Simulation summary

Task: estimate the HSE06 hybrid DFT result for the (110) surface of HfPd2Au (P4/mmm) (9.7 Å film).
Answer: electron work function 4.5 eV

Task: estimate the mBEEF result for a (101)-oriented slab of Y3Rh2Sn intermetallic (about 10 Å thick (on the ordered crystal's own axes), with Pt for the outermost Rh).
Answer: electron work function 3.7 eV

Task: estimate the DFT (PBEsol) result for a (110)-oriented surface of tetragonal SrZrPt2 intermetallic (P4/mmm, No. 123) (9.6 Å film).
Answer: electron work function 3.0 eV

Q: What does optB88-vdW give for a (0001)-oriented surface of trigonal Ru2Co intermetallic (P-3m1, No. 164) (18.9 Å film)?
A: The electron work function is 5.2 eV.

Q: What does vdW-DF-C09 give for a 2D sheet of rhombohedral Sc2PTe2 (R-3m, No. 166) (3 layers)?
A: The electron work function is 5.6 eV.

Task: estimate the OFR2 result for the (100) surface of Zr3CoGe2 (Pnma) (10.6 Å film).
Answer: electron work function 4.0 eV

Task: estimate the HSE06 hybrid DFT result for a (010) film of La5RuSn2 (about 12 Å thick (on the ordered crystal's own axes), with Lu for the outermost La).
Answer: electron work function 3.3 eV

Q: What does HSEsol give for the (010) surface of VNiGe (Pnma) (7.2 Å film) (remark: doubtful)?
A: The electron work function is 4.7 eV.

Q: What does HSE06 hybrid DFT give for a 2D sheet of monoclinic Nb4GeSe8 (C2/m, No. 12) (2 layers)?
A: The electron work function is 5.7 eV.

Q: What does r2SCAN meta-GGA give for a (100)-oriented surface of monoclinic V3Mo8 intermetallic (C2/m, No. 12) (14.1 Å film)?
A: The electron work function is 4.3 eV.

Q: What does r2SCAN meta-GGA give for the (100) surface of Y2SiS (I41/amd) (11.2 Å film)?
A: The electron work function is 3.7 eV.

Q: What does HISS give for a 2D sheet of rhombohedral hafnium titanium telluride (Hf2TiTe6) (R-3, No. 148) (2 layers)?
A: The electron work function is 4.9 eV.

Task: estimate the DFT (PBEsol) result for the (100) surface of AgIn4 (I4/m) (10.3 Å film).
Answer: electron work function 4.1 eV

Q: What does HSE06 hybrid DFT give for a (11-20)-oriented slab of indium cobalt nickel antimonide (In2CoNiSb2) (about 9 Å thick ({110} on the underlying cubic axes), with Ag for the outermost Co) (remark: doubtful)?
A: The electron work function is 4.3 eV.

Task: estimate the BEEF-vdW result for a (101)-oriented surface of tetragonal barium scandium arsenide (BaScAs) (P4/nmm, No. 129) (15.9 Å film).
Answer: electron work function 2.5 eV

Q: What does HISS give for a (010)-oriented surface of monoclinic Ca2AgCu2 intermetallic (C2/c, No. 15) (11.1 Å film)?
A: The electron work function is 3.1 eV.

Task: estimate the HSE06 hybrid DFT result for a (100)-oriented surface of orthorhombic strontium nickel silicide (SrNi2Si) (Pmmn, No. 59) (7.9 Å film).
Answer: electron work function 3.3 eV

Q: What does DFT (PBEsol) give for a (110)-oriented surface of tetragonal Au3Ag2 intermetallic (I4/mmm, No. 139) (4.0 Å film) (remark: doubtful)?
A: The electron work function is 5.1 eV.

Q: What does r²SCAN+D3(BJ)+SOC give for the (311) surface of YbAl3 (Pm-3m) (7.6 Å film)?
A: The electron work function is 3.5 eV.

Task: estimate the HLE16 result for a (010)-oriented surface of monoclinic scandium indium gallium nitride (ScIn2GaN4) (C2/m, No. 12) (8.0 Å film).
Answer: electron work function 5.0 eV

Q: What does r2SCAN meta-GGA give for a (010)-oriented surface of orthorhombic yttrium tungsten oxide (YWO4) (Cmmm, No. 65) (10.3 Å film)?
A: The electron work function is 3.7 eV.

Task: estimate the HSE06 hybrid DFT result for the (111) surface of TaH2 (Fm-3m) (10.4 Å film).
Answer: electron work function 4.1 eV

Task: estimate the DFT (PBEsol) result for a L21 ThAu2In(110) slab (5.0 Å film).
Answer: electron work function 4.0 eV

Q: What does r²SCAN+D3(BJ) give for a 2D sheet of monoclinic MoReS2Se2 (Pm, No. 6) (1 layer)?
A: The electron work function is 4.5 eV.

Q: What does DFT-LDA give for the (110) surface of rock-salt GaTe (Fm-3m) (6.1 Å film)?
A: The electron work function is 4.9 eV.

Task: estimate the HSE06 hybrid DFT result for a (010)-oriented surface of orthorhombic WRh5 intermetallic (Amm2, No. 38) (8.2 Å film).
Answer: electron work function 4.3 eV

Q: What does SG4 give for an orthorhombic YAsO(100) slab (Imm2, No. 44) (7.8 Å film)?
A: The electron work function is 3.0 eV.

Q: What does r2SCAN meta-GGA give for a (100)-oriented surface of tetragonal strontium scandium antimonide (SrScSb) (P4/nmm, No. 129) (9.0 Å film)?
A: The electron work function is 3.3 eV.

Q: What does r2SCAN meta-GGA give for a (11-20)-oriented surface of rhombohedral titanium tantalum zinc carbide (TiTaZnC) (R3m, No. 160) (6.1 Å film)?
A: The electron work function is 3.2 eV.

Q: What does HSE06 hybrid DFT give for a (100)-oriented slab of yttrium palladium arsenide (YPdAs) (about 14 Å thick (on the ordered crystal's own axes))?
A: The electron work function is 2.4 eV.

Q: What does GAM give for a (101)-oriented surface of tetragonal ScV4Ru5 intermetallic (P4/mmm, No. 123) (11.8 Å film)?
A: The electron work function is 3.9 eV.

Task: estimate the HSE03+SOC result for a (110)-oriented surface of tetragonal LaY4Al5 intermetallic (P4/mmm, No. 123) (10.2 Å film).
Answer: electron work function 3.1 eV